We ran r²SCAN+D3(BJ) on a neutral Sn vacancy (site 2 of 3) in HfSn3S4Se4 [P3m1] (36-atom cell) and found that its mean outward shift of the defect site's first shell of neighbours is -0.194 Å and its largest shift of a host atom is 1.644 Å.